HSE06 ΔSCF on r²SCAN geometries predicts that a nearest-neighbor As_Si–Cl_C pair in 4H-SiC (4H polytype, charge +2, on the Si site with 4 C at 1.89 to 1.90 Å and the C site with 4 Si at 1.89 Å, atom: C with 3 Si at 1.88 to 1.91 Å and 1 As at 1.91 Å, 1.9 Å from the defect) (remark: such values missed their lab check) has a core-level C 1s binding-energy shift (relative to the same site in the perfect crystal) of 1.22 eV and a core-level C 1s binding-energy shift (relative to the mean over C's sites in the perfect crystal) of 1.19 eV.
rev-vdW-DF2 gives the band of the S-H stretch of hydrogen-bonded SH2 bonded to Zn (the lower in wavenumber of 2 such; one mode per cell) at the reacting site after the step S-H* + MoO2Cl2 → S-MoO2Cl* + HCl on (110) face of zinc-blende ZnS covered with one H2S per outermost zinc atom, with one in three molecules dissociated into SH and H (1.2 nm² cell) (remark: the product may have lower forms) a mean length of the stretching bonds of 1.389 Å.
harmonic transition-state theory on rev-vdW-DF2 predicts that the reaction HI* → H* + I* on Ru(0001) precovered with 2.5 acac per nm² (1.59 nm² cell, acac: acetylacetonate) (remark: this method missed its lab check on clean surfaces' barriers; the layer rearranges into a higher form than its reference, and a lower one may exist; a lower path, on which other bonds change too, may exist; the saddle is mainly another motion than the bond's breaking) has a log10 of the backward rate constant in s⁻¹ (300 °C, per site at unit coverages) of -11.6.
rev-vdW-DF2 predicts that a 1T-HfS2-monolayer-supported Al4 cluster (unreacted with the surface) (remark: the same calculation in r2SCAN+rVV10 missed its lab check; the flat form isn't level) has an energy of the heaped or upright form less the flat-lying form of -0.03 eV.
r²SCAN on r²SCAN+rVV10 geometries gives an O atom (bonded to C; one of 5 alike) of intact adsorbed W(CO)6 on hydroxylated monoclinic ZrO2(-111) surface (4.5 bridging OH/nm²) (coverage 0.75 per nm²) a Bader charge of O (ground state) of -1.16 e, a Bader charge of O (with the core hole, counting its charge) of -0.71 e, an adsorbate's gain of Bader electrons with the core hole (which overstates the charge transfer) of 0.08 and a range of the initial-state O 1s shifts over the like atoms (highest less lowest) of 0.10 eV.
r²SCAN+rVV10//rev-vdW-DF2 predicts that Ni(CH2CHCH2)Cp adsorbed on Al/Ni-terminated NiAl(110) precovered with 22.4 Ni per nm² (0.94 nm² cell) (remark: the same calculation in rev-vdW-DF2 missed its lab check on clean surfaces) has a formation energy (against Ni(CH2CHCH2)Cp(g)) of -3.27 eV.
r²SCAN + harmonic transition-state theory predicts that a C dangling bond (backed by three Si) near the interface of SiO2 on the polar faces of 4H-SiC (0.8 Å into the 4H-SiC from interface 2, the C face, (000-1), of 4H-SiC against SiO2, total charge -1, reaction: C-H → bare C + H in a nearby bond) (remark: one path at one site in one model; the bonds that change differ from those named; only H's modes are counted; no tunnelling; the same calculation in HSE06 missed its lab check) has a kinetic isotope effect on the forward rate, hydrogen over deuterium (at 125 °C) of 3.5, a kinetic isotope effect on the forward rate, hydrogen over deuterium (at 400 °C) of 2.2, a kinetic isotope effect on the reverse rate, hydrogen over deuterium (at 125 °C) of 3.9 and a kinetic isotope effect on the reverse rate, hydrogen over deuterium (at 400 °C) of 2.3.
HSE06 on r²SCAN geometries gives an H atom (neighbours Zn at 1.73 Å (which has 4 O), In at 1.83 Å (4 O); nearest O at 2.24 and 2.63 Å) at an O vacancy with one H 2.6 Å away (charge 0; as H on metal; the missing O was bonded to 3 In and 1 Zn; the metals nearest to the vacant site are In at 1.8 Å, Zn at 1.9 Å, In at 2.2 Å, In at 2.7 Å and In at 3.4 Å) in amorphous ternary oxide containing indium and zinc in a mole ratio of 2 to 1 (remark: not checked against measurements; a learned potential made the glass; the structure isn't a minimum in HSE06; it may ionize in a larger cell; this form is never the stable one in HSE06) an isotropic ¹H hyperfine coupling of 38.1 MHz, a principal ¹H hyperfine value (smallest in size) of 36.8 MHz, a principal ¹H hyperfine value (middle in size) of 37.0 MHz and a principal ¹H hyperfine value (largest in size) of 40.7 MHz.
LDA gives (Ca, Zr)-codoped w-AlN with Ca on 16.7% and Zr on 16.7% of cation sites ((0001) film at -3% biaxial strain, one quasi-random Al32Ca8Zr8N48 cell, uniform polarization reversal through the layered hexagonal structure) (remark: not checked against measurements; the saddle didn't fully converge) a switching barrier of 439.8 meV per formula unit.
r2SCAN predicts that an O atom (bonded to 1 In and 2 Ga; 2.69 Å from the defect) at an O vacancy holding one H (charge +1; as H on metal; the missing O was bonded to 3 Ga; nearest metals Ga at 1.8 Å, Ga at 2.0 Å, Ga at 2.5 Å, Ga at 3.4 Å and In at 3.6 Å) in amorphous In-Ga-Zn-O (In:Ga:Zn = 1:4:1) (remark: such values missed their lab check; a learned potential made the glass) has a quadrupole coupling C_Q of ¹⁷O of 4.97 MHz and a field-gradient asymmetry η of 0.65.
r2SCAN predicts that a Ga atom (bonded to 5 O; 3.36 Å from the defect) at interstitial H (charge -1; as H on metal; nearest metals In at 1.8 Å, In at 1.9 Å, Ga at 2.9 Å, Ga at 3.0 Å and Ga at 3.1 Å) in amorphous In-Ga-Zn-O (In:Ga:Zn = 3:2:1) (remark: such values missed their lab check; a learned potential made the glass; usually not the lowest form at this charge; includes a lasting rearrangement of the glass) has a quadrupole coupling C_Q of ⁷¹Ga of 4.9 MHz and a field-gradient asymmetry η of 0.80.
HSE06 on r²SCAN+rVV10 geometries predicts that scandium- and chlorine-doped tetragonal Hf0.5Zr0.5O2 (space group P42/nmc) with Sc on 6.25% of the cation sites and Cl on 3.12% of the anion sites (stress-free, one quasi-random Hf15Zr15Sc2O62Cl2 cell) (remark: the same calculation in r2SCAN+rVV10 missed its lab check; the tetragonal cell is distorted, and is tetragonal only on average) has an energy relative to the polar Pca21 phase of 35.1 meV per formula unit.
rev-vdW-DF2 gives the reaction MoO2Br2* → MoO2Br* + Br* on Mo(110) precovered with 10.7 CO per nm² (1.12 nm² cell) (remark: this method missed its lab check on clean surfaces' barriers; the saddle has no imaginary mode on a rigid slab) an energy of the transition state less that on the clean surface, both relative to the gas of 4.30 eV.
r²SCAN on r²SCAN+rVV10 geometries gives a Hf atom (in C6H17HfN2O; bonded to 2 N and O, and to 3 O of the surface) of the adsorbed product of the step O-Hf(NEtMe)3* + H2O → O-Hf(NEtMe)2(OH)* + HNEtMe (earlier: Hf(NEtMe)4 binds at O-H and loses NEtMe as HNEtMe) on (0001)-oriented hexagonal La2O3 with a hydroxylated surface carrying 10.0 OH sites per nm² (coverage 0.83 per nm²) (remark: one of several forms of this termination; the surface is metastable, as it has a lower form; the product may have lower forms) a Bader charge of Hf (ground state) of 2.52 e.
r2SCAN predicts that BAs (space group F-43m) (in tension along [211], other stresses relaxed) has a transverse strain (along [01-1], at 1% tensile strain) of -0.1 %, a transverse strain (along [01-1], at 2.5% tensile strain) of -0.3 %, a transverse strain (along [01-1], at 5% tensile strain) of -0.6 %, a transverse strain (along [01-1], at 7.5% tensile strain) of -0.8 %, a transverse strain (along [01-1], at 10% tensile strain) of -0.9 % and a transverse strain (along [01-1], at 12.5% tensile strain) of -1.0 %.
r²SCAN+rVV10 gives the etch step *In + *OH + HCl(g) + H2O(g) → *In-Cl + H2O(g) + H2O(g) (HCl turning OH into H2O, with H2O as the proton's relay) on hydroxylated bixbyite-type In2O3(111), 3.4 bridging OH/nm² (1.78 nm² cell) a highest occupied level of the slab (before the step, relative to vacuum) of -5.77 eV, a lowest unoccupied level of the slab (before the step, relative to vacuum) of -4.04 eV, a highest occupied level of the slab (after the step, with any gaseous product gone, relative to vacuum) of -6.11 eV and a lowest unoccupied level of the slab (after the step, with any gaseous product gone, relative to vacuum) of -4.36 eV.